We ran r²SCAN+rVV10 on rhombohedral InGaSSe2 in R3m and found that its CBM effective mass is 0.14 mₑ. When an atomically thin sheet of monoclinic Sn4GeS4Se6 in Cm (2-layer) is calculated with r²SCAN+D3(BJ), the average nearest-neighbor distance ⟨dNN⟩ is 2.581 angstrom, the out-of-plane distance between the outermost atoms is 9.446 angstrom and the mean layer spacing is 6.151 angstrom. When Sc2BiO2 in I4/mmm is calculated with DFT (LDA), the electronic DOS in a window of about ±0.2 eV centered on the Fermi energy is 0.119 states/eV per atom. As measured, TiGe2 (TiSi2 type, Fddd) has a density of 6.69 g/cm³ (X-ray). We ran DFT-r2SCAN on TiGe2 in P6222 and found that its a is 4.918 angstrom, its c is 6.781 angstrom, its crystal density is 6.772 g/cm3, its average nearest-neighbor distance ⟨dNN⟩ is 2.668 angstrom and its smallest interatomic separation is 2.666 angstrom.